Computed values

We ran HSE06 (relaxed in HSE06) on F on O's site in amorphous In-Ga-Zn oxide (In:Ga:Zn = 1:1:2) (at an O site originally bonded to Ga at 1.90 Å, Zn at 2.08 Å, In at 2.09 Å, Zn at 2.25 Å, Fermi level at the conduction band minimum, against ½F2 and ½O2) (remark: a learned potential made the glass; not checked against measurements; one site in one model; includes a lasting rearrangement of the glass) and found that its ΔE_f (charge +1) is -0.47 eV.
We ran rev-vdW-DF2 on WI2* on Si-terminated t-WSi2(112) (remark: this method missed its lab check; some starts fell apart, so it may be short-lived) and found that its formation energy relative to W(s), HI(g) and H2(g) is -2.73 eV.
When AlClF(ads) on CoAl(110) with Al/Co termination is calculated with optB88-vdW//rev-vdW-DF2 (remark: the same calculation in rev-vdW-DF2 missed its lab check), the formation energy relative to Al(s), HCl(g), HF(g) and H2(g) is -4.21 eV.
When interstitial F in amorphous In-Ga-Zn oxide (In:Ga:Zn = 1:3:6) (at a site where it rests at charge -1 as a fluoride ion, with F bonded to Ga at 1.91 Å, Ga at 2.02 Å, Fermi level at the conduction band minimum, against ½F2) is calculated with HSE06 (relaxed in HSE06) (remark: a learned potential made the glass; not checked against measurements; one site in one model), the ΔE_f (charge -1) is -3.42 eV.
When PF* on Al-terminated RuAl(100) is calculated with RPBE//rev-vdW-DF2 (remark: the same calculation in rev-vdW-DF2 missed its lab check; some starts fell apart, so it may be short-lived), the E_f [HF(g)/PH3(g)/H2(g) reference] is -0.86 eV.
When F occupying the oxygen site in amorphous 2:1:1 In-Ga-Zn oxide (O site, originally CN = 3 with r(O–Ga) = 1.86, 1.90 Å and r(O–In) = 2.05 Å, E_C − E_F = 0, w.r.t. ½F2 and ½O2) is calculated with HSE06 (relaxed in HSE06) (remark: a learned potential made the glass; not checked against measurements; one site in one model), the ΔE_f (charge +1) is -0.93 eV.
We ran DD-PBE0 on interstitial H in amorphous In-Ga-Zn-O with an In:Ga:Zn atomic ratio of 2:1:2 (mean over sites, Fermi level at the conduction band minimum, against ½H2) (remark: a learned potential made the glass; not checked against measurements; some of its traps are shallow in r2SCAN, and may ionise in a larger cell) and found that its ΔE_f (charge -1) is 0.29 eV.
We ran r²SCAN+rVV10//rev-vdW-DF2 on CHCHCHC adsorbed on Al/Rh-terminated RhAl(110) (remark: the same calculation in rev-vdW-DF2 missed its lab check) and found that its formation energy (reference species: CH4(g), H2(g)) is 5.81 eV.
When CH3CC(ads) on nitrogen-terminated ε-TaN(10-11) is calculated with optB88-vdW//rev-vdW-DF2 (remark: the same calculation in rev-vdW-DF2 missed its lab check), the formation energy (reference species: CH4(g), H2(g)) is 2.24 eV.
When CH2C(CH2)OH/Cu(111) is calculated with RPBE//rev-vdW-DF2 (remark: the same calculation in rev-vdW-DF2 missed its lab check), the E_f [CH4(g)/H2O(g)/H2(g) reference] is 4.75 eV.
We ran DD-PBE0 on an interstitial N2 molecule in amorphous In-Ga oxide (In:Ga = 1:5) (at a site beside a void where it rests at charge 0 as an N2 molecule, with N bonded to no metal, and N bonded to no metal, Fermi level at the conduction band minimum, against N2 gas) (remark: a learned potential made the glass; not checked against measurements; without dispersion; one site in one model) and found that its ΔE_f (charge 0) is 0.80 eV.
We ran optB88-vdW//rev-vdW-DF2 on cyclo[C(CHCH)CHCHCHCH] adsorbed on Ir(211) (remark: the same calculation in rev-vdW-DF2 missed its lab check) and found that its formation energy (reference species: CH4(g), H2(g)) is 5.58 eV.
We ran DD-PBE0 on interstitial O in amorphous In-Ga-Zn-O with an In:Ga:Zn atomic ratio of 1:4:1 (site where it relaxes to a peroxide ion in the 0 charge state, one O coordinated to In at 2.19 and 2.19 Å, the other to Ga at 1.87 Å and In at 2.27 Å, Fermi level at the CBM, relative to ½O2) (remark: a learned potential made the glass; not checked against measurements, and a related check on crystals missed; a single hole may be bound too weakly; one site in one model; includes a lasting rearrangement of the glass; a lower form of another sort isn't counted) and found that its ΔE_f (charge -1) is -1.06 eV.
We ran DD-PBE0 on a molecule of O2 occupying an interstice in an amorphous oxide of In and Ga in the atomic ratio 2:1 (site beside a cavity, triplet O2 when q = 0, no metal–O bond at either end, n-type limit with E_F at the CBM, vs. O2 gas) (remark: a learned potential made the glass; not checked against measurements, and a related check on crystals missed; without dispersion; one site in one model) and found that its ΔE_f (charge 0) is 1.22 eV and its ΔE_f (charge -1) is 0.80 eV.
When ZnBr/W(110) is calculated with optB88-vdW//rev-vdW-DF2 (remark: the same calculation in rev-vdW-DF2 missed its lab check; some starts fell apart, so it may be short-lived), the formation energy relative to Zn(s), HBr(g) and H2(g) is -2.14 eV.
When H_O (one H on an O site) in amorphous In-Ga-Zn oxide with In:Ga:Zn = 1:1:4 (mean over 3 sites with 4 Zn around the site, Fermi level at the conduction band minimum, against ½O2 and ½H2) is calculated with hybrid DFT (HSE06) (remark: a learned potential made the glass; not checked against measurements; some of its traps are shallow in r2SCAN, and may ionise in a larger cell), the ΔE_f (charge -1) is 4.88 eV.